According to r2SCAN meta-GGA, hexagonal diamond Sn (space group P6₃/mmc) (-1.5% biaxial strain in (0001), no Poisson relaxation) has a softest optical mode frequency at q = 0 (negative if unstable) of 27.79 cm-1.

At the HSE06+D3 level, montroydite (HgO) (space group Pnma) shows a softest optical mode frequency at q = 0 (negative if unstable) of 36.52 cm-1.

At the DFT (PBEsol) level, Al₃La₂Si (space group Pmm2) shows a softest optical mode frequency at q = 0 (negative if unstable) of 105.4 cm-1, an electron-phonon coupling parameter of 0.341 and an electron mean free path λ (300 K) of 6.173 nm.

At the PET-OMat-S (machine-learned potential) level, In₂NiZr₃ (space group P-3m1) shows a softest optical mode frequency at q = 0 (negative if unstable) of -114.1 cm-1.

At the DFT (PBEsol) level, GaInV₄C₂ (space group P-6m2) shows a softest optical mode frequency at q = 0 (negative if unstable) of 78.54 cm-1, a phonon-limited basal-plane resistivity at 300 K of 18.41 uOhm cm, a phonon contribution to the c-axis resistivity at 300 K of 42.28 uOhm cm, an electron-phonon coupling parameter of 0.291 and an electron mean free path λ (300 K) of 6.028 nm.

At the DFT (PBEsol) level, LiRuSb2O6 (space group R3) shows a softest optical mode frequency at q = 0 (negative if unstable) of 118.6 cm-1.

At the DFT (PBEsol) level, AlTiW₂ (space group P4₂/mmc) shows a softest optical mode frequency at q = 0 (negative if unstable) of 74.23 cm-1, a phonon-limited basal-plane resistivity at 300 K of 104.1 uOhm cm, a phonon contribution to the c-axis resistivity at 300 K of 39.65 uOhm cm, an electron-phonon coupling parameter of 0.898 and an electron mean free path λ (300 K) of 1.803 nm.

According to r2SCAN meta-GGA, GeTiO₄ (space group Cc) (+2% biaxial strain in (100), no Poisson relaxation) has a softest optical mode frequency at q = 0 (negative if unstable) of 18.24 cm-1.